r²SCAN+rVV10 predicts that charge-compensated Lu-doped tetragonal Hf0.5Zr0.5O2 (P42/nmc) with Lu on 18.8% of cation sites and vacancies on 4.69% of O sites (σ = 0, single SQS configuration, Hf13Zr13Lu6O61) (remark: nearer to cubic than to tetragonal) has a mean Lu charge state from Bader partitioning, positive for electron loss of 2.23 e, a mean Hf charge state from Bader partitioning, positive for electron loss of 2.73 e, a mean Zr charge state from Bader partitioning, positive for electron loss of 2.69 e and a mean O charge state from Bader partitioning, positive for electron loss of -1.37 e.
r²SCAN+rVV10 gives charge-compensated Lu-doped tetragonal Hf0.5Zr0.5O2 (P42/nmc) with Lu on 6.25% of cation sites and vacancies on 1.56% of O sites (ε_xx = ε_yy = -2% referred to the polar phase's (111) plane, this phase's own lowest-energy orientation, one SQS realization, Hf15Zr15Lu2O63) (remark: the tetragonal cell is distorted, and is tetragonal only on average) a mean Lu charge state from Bader partitioning, positive for electron loss of 2.23 e, a mean Hf charge state from Bader partitioning, positive for electron loss of 2.73 e, a mean Zr charge state from Bader partitioning, positive for electron loss of 2.69 e and a mean O charge state from Bader partitioning, positive for electron loss of -1.36 e.